Compound & Case & Theory & Remark & Result \\
\hline
amorphous 1:3:2 indium-gallium-zinc oxide & Ga atom (bonded to 4 O; to 5 O without the defect; 2.42 Å from the defect) at an O vacancy holding one H (charge -1; as H on metal; the missing O was bonded to 3 Ga and 1 Zn; nearest metals Ga at 2.0 Å, Ga at 2.2 Å, Ga at 2.4 Å, Zn at 2.4 Å and Ga at 3.0 Å) & LAK on r2SCAN geometries & such values missed their lab check; a learned potential made the glass; it may ionize in a larger cell; metals trap two of the electrons, and in HSE06 such forms are almost never as stable as charge +1; includes a lasting rearrangement of the glass & quadrupole interaction constant C_Q of the ⁷¹Ga nucleus -20.3 MHz \\
amorphous InGaZnO4 & Ga atom (bonded to 4 O; 2.38 Å from the defect) at interstitial H (charge -1; as a hydroxyl; nearest metals Zn at 2.2 Å, Ga at 2.4 Å, Ga at 2.6 Å, In at 2.7 Å and Ga at 3.1 Å) & HSE06 on r2SCAN geometries & such values missed their lab check; a learned potential made the glass; the structure isn't a minimum in HSE06; metals trap two of the electrons, and in HSE06 such forms are almost never as stable as charge +1; includes a lasting rearrangement of the glass; the sign means little, as η is near 1 & quadrupole interaction constant C_Q of the ⁷¹Ga nucleus -10.6 MHz \\
Ga-Zn-O in the amorphous phase (Ga:Zn at. ratio 1:2) & Ga atom (bonded to 4 O; 2.75 Å from the defect) at an O vacancy holding one H (charge -1; as H on metal; the missing O was bonded to 4 Zn; nearest metals Zn at 1.6 Å, Zn at 1.8 Å, Zn at 1.9 Å, Zn at 2.1 Å and Zn at 2.9 Å) & r²SCAN & such values missed their lab check; a learned potential made the glass; it may ionize in a larger cell; metals trap two of the electrons, and in HSE06 such forms are almost never as stable as charge +1 & quadrupole interaction constant C_Q of the ⁷¹Ga nucleus 11.0 MHz; quadrupolar asymmetry parameter η_Q 0.36 \\
amorphous Ga2O3 & Ga atom (bonded to 4 O; 3.86 Å from the defect) at an O vacancy (charge 0; the missing O was bonded to 3 Ga; nearest metals Ga at 1.1 Å, Ga at 1.7 Å, Ga at 2.6 Å, Ga at 3.1 Å and Ga at 3.5 Å) & LAK on r2SCAN geometries & such values missed their lab check; a learned potential made the glass & quadrupole interaction constant C_Q of the ⁷¹Ga nucleus -13.4 MHz \\
amorphous 1:3:6 indium-gallium-zinc oxide & Ga atom (bonded to 4 O at 1.83 to 1.89 Å), pristine, quenched model 2 & LAK on r2SCAN geometries & such values missed their lab check; a learned potential made the glass & quadrupole interaction constant C_Q of the ⁷¹Ga nucleus 12.5 MHz \\